{"formula": "Al1 K1 Te2", "sg": "I-42d, tetragonal", "xc": "r2SCAN with spin-orbit coupling", "valley splitting of the valence edge in r2SCAN [meV]": 0.000}
{"formula": "Al1 K1 Ni2 O6", "sg": "P-31m, trigonal", "xc": "GGA-PBEsol", "density [g/cm³]": 3.58}
{"formula": "baddeleyite-type TiO2", "sg": "P21/c, monoclinic", "experiment": "TiO2 (phase not stated): band gap = 3.1 eV (298 K)", "xc": "HSE", "theoretical band gap [eV]": 3.79}
{"formula": "N4 Sr2 W1 Zn1", "sg": "I-4, tetragonal", "xc": "r²SCAN", "volume [Å³ per atom]": 15.7}
{"formula": "Hf1 N3 Ti2", "sg": "Immm, orthorhombic", "xc": "r²SCAN", "net magnetic moment [μB per atom]": 0.00}
{"formula": "Rb2MnVBr6", "sg": "P21/c", "xc": "r2SCAN+U+rVV10", "density [g/cm³]": 4.27, "energy above competing phases [meV/atom]": 36}
{"formula": "Ge1 Li2 Zn1", "sg": "F-43m, cubic", "xc": "r²SCAN", "net magnetic moment [μB per atom]": 0.00}
{"formula": "Br2 F1 N3 Sr6", "sg": "P-3m1, trigonal", "xc": "r²SCAN", "net magnetic moment [μB per atom]": 0.00}